Co2 In1 Ir2 Ti2 Zn1 in P-4m2, no. 115 by r2SCAN meta-GGA → field gradient Vzz (Co) 0.24 ×10²¹ V/m², field gradient's asymmetry (Co) 0.92, quadrupole coupling size (Co) 2.48 MHz, highest NQR line (Co) 0.482 MHz, field gradient Vzz (Zn) 0.24 ×10²¹ V/m², field gradient's asymmetry (Zn) 0.00